Computed values

Compound & Symmetry & Case & Functional & Remark & Result \\
\hline
La$_{4}$MnOSe$_{6}$ & P6$_{3}$mc, hexagonal & strontium dopant on a lanthanum site (Sr$_{La}$) (site 1 of 2), 1 in every 8 substituted & mTASK & - & cell spin magnetic moment 9 Bohr magnetons; max. atomic spin moment m$_{s}$ 4.538 Bohr magnetons \\
Mg8Bi & I4/mmm & (100) surface, 14.6 Å film & PBEsol & - & work function φ 3.5 eV \\
Cu$_{2}$Ta$_{3}$NbSb$_{6}$ & Fmm2, orthorhombic & - & r2SCAN & - & mean density of states in a window of roughly ±0.4 eV centred on E$_{F}$ 0.509 states/eV per atom; E$_{mix}$ (ref. CuNb$_{2}$Sb$_{3}$ and CuTa$_{2}$Sb$_{3}$, both P-4m2) -0.937 meV/atom \\
ScMnGe(100) & P4/nmm, tetragonal & film thickness 9.5 Å & PET-OMat-S (machine-learned potential) & - & surface energy per unit area 1.6 J/m² \\
orthorhombic AgCNS & - & lead dopant on a silver site (Pb$_{Ag}$), 1 in every 8 substituted & PBEsol & - & cell spin magnetic moment 1 Bohr magnetons; max. atomic spin moment m$_{s}$ 0.134 Bohr magnetons \\
MgHfAl$_{2}$ & P4/mmm, tetragonal & neutral vacant magnesium site (Vac$_{Mg}$), supercell of 32 atoms & HSE03 & - & mean density of states in a window of roughly ±0.4 eV centred on E$_{F}$ 0.281 states/eV per atom \\
PbHg$_{3}$Se$_{4}$ & Pmn2$_{1}$, orthorhombic & - & PBEsol & - & volume per atom 31 Å³ per atom \\
VRuCoGa(110) & F-43m, cubic & film thickness 4.1 Å & WC & doubtful: it includes the strain energy of another functional's geometry & surface energy per unit area 2.2 J/m² \\